Computed values

tetragonal HfO4Zr (space group P4/mmm, no. 123) was studied in PBEsol, where its formation enthalpy equals -3.57 eV per atom. Within PET-MAD-S 1.6 (machine-learned potential), gamma-BrCu (uniaxial [110] strain of +0.8%) is found to have a lowest optical phonon frequency at Γ (imaginary shown as negative) of 134.3 cm^-1. trigonal Al5As6Ga (space group P3m1, no. 156) was studied in HSE06@PBE, where its calculated energy gap equals 1.93 eV. A 2D form of MoO6W was studied in vdW-DF-cx (remark: doubtful: the gap is so narrow that the bands may be crossed or inverted), where its calculated energy gap equals 0.13 eV. Within PBE, rhombohedral O3SnZn (space group R32, no. 155) is found to have a harmonic mean of the directional hole effective masses of 1.753 mₑ. hexagonal BGaNP (space group P-6m2, no. 187) was studied in LDA, where its volume per atom equals 14.4 Å³ per atom. Within PBE+D3(BJ), CuAu-ordered AsGa2Sb (space group P-4m2, no. 115) is found to have a volume per atom of 26.1 Å³ per atom. Within PBE, monoclinic O3ScY (space group P2/m, no. 10) is found to have a harmonic mean of the directional hole effective masses of 0.907 mₑ. Within r2SCAN+D3(BJ)-ATM, trigonal SSe7V2W2 (space group P3m1, no. 156) (in the Nb2W2SSe7 lattice) is found to have a near-Fermi-level density of states (DOS, window half-width ≈ 0.4 eV) of 0.151 states/eV per atom, a spin polarization around the Fermi energy of -10.10 % and a highest spin moment of any atom of 1.036 μB. orthorhombic KO6Ru2Sc (space group Amm2, no. 38) was studied in PBE, where its near-Fermi-level density of states (DOS, window half-width ≈ 0.2 eV) equals 0.633 states/eV per atom, its spin polarization around the Fermi energy equals 17.73 % and its highest spin moment of any atom equals 0.558 μB. When CSi (cubic, F-43m) is measured, the smallest direct gap is 6.0 eV (300 K). Within GW (G₀W₀@PBE), 2H-CSi (space group P6_3mc, no. 186) is found to have a calculated smallest valence-to-conduction band gap at the same k-point of 4.978 eV. Within PBEsol, tetragonal Ge2InNbO6 (space group P4/mmm, no. 123) is found to have a theoretical density of 5.687 g cm⁻³, a mean distance to the closest neighbouring atom of 2.111 Å, a unit cell dimension a of 4.020 Å, a lattice parameter c of 8.111 Å and an avg. NN distance at the Ge site (12 neighbors) of 2.869 Å. Nd2PdO4 (space group I4/mmm) was studied in LDA, where its magnetic moment per atom equals 0.81 μB per atom. Within PBE0@PBE, trigonal CdMg2Se4Zn (space group P3m1, no. 156) is found to have a calculated energy gap of 2.93 eV. orthorhombic CN2Nb2Ta (space group Imm2, no. 44) (-3% (001) biaxial strain) was studied in MACE-MPA-0 (machine-learned potential), where its volume per atom equals 11.0 Å³ per atom. Within PBE, HfZr3C4 (space group P4/mmm) is found to have a near-Fermi-level density of states (DOS, window half-width ≈ 0.2 eV) of 0.144 states/eV per atom. Within HSEsol, orthorhombic O6SnSr2Ti (space group Amm2, no. 38) is found to have a calculated energy gap of 3.90 eV. Within MACE-MPA-0 (machine-learned potential), orthorhombic AlN3ScY (space group Amm2, no. 38) (at 12 gigapascals) is found to have a volume per atom of 11.4 Å³ per atom. orthorhombic O5Ta2 (space group Cmmm, no. 65) (uniaxial [010] strain of +2%) was studied in PBE (remark: without LO-TO splitting), where its highest Γ-point phonon frequency equals 803 cm^-1. CsCaI2Br (space group Pmmm) (-1% biaxial strain in the (001) plane) was studied in LDA, where its volume per atom equals 36.8 Å³ per atom. Within PBE, hexagonal B2SiTi3 (space group P6_3/mmc, no. 194) is found to have a formation enthalpy of -0.44 eV per atom. Within MACE-MPA-0 (machine-learned potential), rhombohedral InO3Y (space group R3c, no. 161) is found to have a Hill shear modulus of 57.42 GPa, a VRH Young's modulus of 152.2 GPa, a single-crystal elastic constant C11 of 244.6 GPa, a single-crystal elastic constant C12 of 132.3 GPa, a single-crystal elastic constant C13 of 97.39 GPa and a single-crystal elastic constant C33 of 186.8 GPa. Measurements on NW (phase not stated) find a formation enthalpy of -24 kJ/mol. Within PET-MAD-S 1.6 (machine-learned potential), hexagonal NW (space group P6_3/mmc, no. 194) is found to have a formation enthalpy of -0.28 eV per atom. orthorhombic GeO8SiSn2 (space group Pmmm, no. 47) (+0.5% (001) biaxial strain) was studied in AM05, where its harmonic mean of the directional hole effective masses equals 1.779 mₑ, its strain energy Es equals 0.945 meV/atom and its average in-plane stress (σxx + σyy)/2 (tensile > 0) equals 2.759 GPa.